First-principles data

| formula | case | method | remark | thermodynamic energy threshold E_thr at 0 K [eV] |
|---|---|---|---|---|
| reaction ZrClI(g) + e⁻ → ZrI⁺(g) + Cl⁻(g) + e⁻ | - | ωB97M-V//ωB97X-D3(BJ) | not checked against measurements | 8.20 |
| the gas-phase dissociative electron attachment e⁻ + CCl3I → CCl2I + Cl⁻ | - | PBE0-D3(BJ)//ωB97X-D3(BJ) | not checked against measurements | -0.77 |
| the gas-phase dissociative ionization e⁻ + Ge(OEt)4 → Ge(OEt)3⁺ + OEt + 2 e⁻ | - | B2GP-PLYP-D3(BJ)//ωB97X-D3(BJ) | not checked against measurements; a structure keeps a stray imaginary mode | 10.61 |
| H-loss channel forming CH3CHCF3⁻ in DEA to gaseous CF3CH2CH3 | parent molecule: 1,1,1-trifluoropropane | B2GP-PLYP-D3(BJ)//ωB97X-D3(BJ) | not checked against measurements | 3.13 |